Mg5Ga4Al [P4/mmm] by r²SCAN -> mean Bader atomic volume of magnesium 6.7 Å³, mean Bader atomic volume of gallium 29.9 Å³, mean Bader atomic volume of aluminum 31.4 Å³
LaCu2GaP [I4mm] by r²SCAN -> mean Bader atomic volume of lanthanum 21.0 Å³, mean Bader atomic volume of copper 14.2 Å³, mean Bader atomic volume of gallium 16.7 Å³, mean Bader atomic volume of phosphorus 20.2 Å³
CsKHfO3 [Cmcm] by r²SCAN -> mean Bader atomic volume of cesium 35.8 Å³, mean Bader atomic volume of potassium 18.6 Å³, mean Bader atomic volume of hafnium 11.5 Å³, mean Bader atomic volume of oxygen 17.9 Å³
Y3(BO3)S3 [P-1] by r²SCAN -> mean Bader atomic volume of yttrium 13.5 Å³, mean Bader atomic volume of boron 1.5 Å³, mean Bader atomic volume of oxygen 13.8 Å³, mean Bader atomic volume of sulfur 26.8 Å³
Sc5Pt2 [Ibam] by r²SCAN -> mean Bader atomic volume of scandium 12.7 Å³, mean Bader atomic volume of platinum 40.0 Å³
Pd2Pt9Cu [P4/mmm] by r²SCAN -> mean Bader atomic volume of palladium 13.4 Å³, mean Bader atomic volume of platinum 15.8 Å³, mean Bader atomic volume of copper 9.8 Å³
Ta3GaB2 [P6_3/mmc] by r²SCAN -> mean Bader atomic volume of tantalum 13.5 Å³, mean Bader atomic volume of gallium 19.3 Å³, mean Bader atomic volume of boron 12.0 Å³
CeAgH2Br8 [P-1] by r²SCAN+rVV10 -> mean Bader atomic volume of silver 18.0 Å³, mean Bader atomic volume of cerium 18.6 Å³, mean Bader atomic volume of hydrogen 5.2 Å³, mean Bader atomic volume of bromine 36.8 Å³
Zn7Mo6O24 [P-1] by r²SCAN+U -> mean Bader atomic volume of zinc 9.5 Å³, mean Bader atomic volume of molybdenum 11.3 Å³, mean Bader atomic volume of oxygen 15.3 Å³
Tb2Re3Si5 [P4/mnc] by r²SCAN -> mean Bader atomic volume of terbium 16.0 Å³, mean Bader atomic volume of rhenium 19.5 Å³, mean Bader atomic volume of silicon 15.1 Å³
CuCoS2 [P2_1/m] by r²SCAN -> mean Bader atomic volume of copper 17.5 Å³, mean Bader atomic volume of cobalt 9.1 Å³, mean Bader atomic volume of sulfur 18.8 Å³
Ba5SbP2 [I4/mcm] by r²SCAN+rVV10 -> mean Bader atomic volume of barium 31.8 Å³, mean Bader atomic volume of antimony 60.9 Å³, mean Bader atomic volume of phosphorus 38.5 Å³